Computed values

[r2SCAN+rVV10] monoclinic ZrO₂, space group P21/c, with La on 12.5% and W on 6.25% of cation sites, fully relaxed, single Zr₂₆La₄W₂O₆₄ SQS (remark: the monoclinic phase is strongly distorted): mean La charge state from Bader partitioning, positive for electron loss = 2.16 e, mean Zr charge state from Bader partitioning, positive for electron loss = 2.68 e, mean W charge state from Bader partitioning, positive for electron loss = 3.16 e, mean O charge state from Bader partitioning, positive for electron loss = -1.32 e
[r2SCAN+rVV10] polar orthorhombic (Pca21) Hf0.5Zr0.5O2 with La on 12.5% of the cation sites and compensating vacancies on 3.12% of the O sites, clamped to the polar phase's (111) plane at 0% biaxial strain, in its own lowest orientation, one quasi-random Hf14Zr14La4O62 cell: mean La charge state from Bader partitioning, positive for electron loss = 2.15 e, mean Hf charge state from Bader partitioning, positive for electron loss = 2.73 e, mean Zr charge state from Bader partitioning, positive for electron loss = 2.67 e, mean O charge state from Bader partitioning, positive for electron loss = -1.36 e
[r2SCAN+rVV10] antipolar Pbca HfO₂ co-doped with 3.12% La on the cation sublattice and 1.56% H on the anion sublattice, fully relaxed, single Hf₃₁LaO₆₃H SQS: mean La charge state from Bader partitioning, positive for electron loss = 2.12 e, mean Hf charge state from Bader partitioning, positive for electron loss = 2.73 e, mean O charge state from Bader partitioning, positive for electron loss = -1.36 e, mean H charge state from Bader partitioning, positive for electron loss = -0.63 e
[r2SCAN+rVV10] polar orthorhombic (Pca21) HfO2 with La on 6.25% of the cation sites and compensating vacancies on 1.56% of the O sites, clamped to the polar phase's (001) plane at -1% biaxial strain, in its own lowest orientation, one quasi-random Hf30La2O63 cell: mean La charge state from Bader partitioning, positive for electron loss = 2.13 e, mean Hf charge state from Bader partitioning, positive for electron loss = 2.72 e, mean O charge state from Bader partitioning, positive for electron loss = -1.36 e